Q: What does Boltzmann equation in r2SCAN give for Al4AgY3Ba4O15 (Cmc21)?
A: The proportion of the phonon thermal conductivity due to interband tunnelling at 300 K in r2SCAN is 50 %, the anisotropy factor κ_lat(max)/κ_lat(min) at T = 300 K from the BTE with the r2SCAN meta-GGA is 1.22, the κ_lat along the lowest-conductivity axis (T = 300 K, BTE, r²SCAN) is 1.01 W/mK, the mean phonon Γ/ω (r2SCAN, 300 K) is 3.6 % and the r2SCAN BTE lattice thermal conductivity at 300 K, averaged over x, y and z is 1.14 W/mK.